{"compound": "La2Al4Si4ON", "space_group": "P4/mmm", "method": "r²SCAN", "remark": "doubtful: it relaxed to a cell whose proportions differ from the given one's by over 8%", "energy of formation [eV/atom]": -0.56}
{"compound": "PbGeSi4N8", "space_group": "No. 6", "method": "WC", "remark": "doubtful: it includes the strain energy of another functional's geometry", "energy of formation [eV/atom]": -0.63}